First-principles data

## m-hafnia, substitutional Fe impurity at the Hf site, net magnetization 5 μB (q = -1), 4 μB (q = -2)
HISS results
remark: such barriers missed their lab check, and real ones can be far lower
Marcus activation energy for electron capture by the defect in charge state -1: 0.69 eV

## diamond cubic silicon in #227, Ti substitutional, net magnetization 0 μB (q = 0), 1 μB (q = -1)
HSE06 results
remark: such barriers missed their lab check, and real ones can be far lower
Marcus activation energy for electron capture by the defect in charge state 0: 0.21 eV